{"formula": "Rb4SSe", "sg": "P4/mmm", "case": "Cl substituting for S, 25% Cl", "xc": "PBEsol", "calculated widest gap near the Fermi level [eV]": 1.597, "calculated gap between filled and empty levels [eV]": 0.000}
{"formula": "KAlSiO4", "sg": "I-4", "case": "Pb(Al) center, 1-in-4 replacement", "xc": "HSEsol", "calculated widest gap near the Fermi level [eV]": 3.249, "calculated gap between filled and empty levels [eV]": 1.402, "net spin moment of the cell [μB]": 1, "largest spin moment on one atom [μB]": 0.233}
{"formula": "MgHgZn4Te6", "sg": "P3m1", "xc": "LC-ωPBE", "calculated widest gap near the Fermi level [eV]": 6.016, "calculated gap between filled and empty levels [eV]": 6.016}
{"formula": "La2FeCoO6", "sg": "R-3", "case": "Pb(Co) center, 1-in-4 replacement", "xc": "PBEsol0", "calculated widest gap near the Fermi level [eV]": 1.673, "calculated gap between filled and empty levels [eV]": 0.000, "net spin moment of the cell [μB]": 19, "largest spin moment on one atom [μB]": 4.101}